r2SCAN+rVV10 run on 5-atom Pd cluster supported on α-cristobalite SiO2(101) with a single-silanol density of 4.9 nm⁻², before reaction with the surface (remark: this method missed its lab check; may include a change of the surface itself; the program warned about an electronic state; the flat form isn't level) finished: energy of the heaped or upright form less the flat-lying form = -0.47 eV
PBEsol run on a 6-atom W cluster on bare TiC(100), unreacted with the surface (remark: the same calculation in r2SCAN+rVV10 missed its lab check) finished: energy of the heaped or upright form less the flat-lying form = 1.17 eV
RPBE run on Ru cluster with 3 atoms on W(110), before reaction with the surface (remark: the same calculation in r2SCAN+rVV10 missed its lab check) finished: energy of the heaped or upright form less the flat-lying form = 3.50 eV
r2SCAN+rVV10 run on Rh_6 cluster on the clean α-Al2O3(0001) surface, before reaction with the surface (remark: this method missed its lab check; the flat form isn't level) finished: energy of the heaped or upright form less the flat-lying form = 0.35 eV